Simulation summary

Task: estimate the r²SCAN+rVV10 result for a surface Ti atom (bonded to 5 N, and to Si of the adsorbate; 0.1 Å below the adsorbate-free surface's top heavy atom) beside reacted Si(nPr)Cl3 (split into C3H7Cl2Si (on Ti) and Cl (on Ti)) on bare (100) face of TiN (adsorbate coverage of 0.86 per nm²) (remark: other products may be lower).
Answer: minimum bond distance r<sub>min</sub>(Ti–N) 2.09 Å, Ti-N bond length (max) 2.15 Å and length of the Ti-Si bond to the adsorbed species 2.60 Å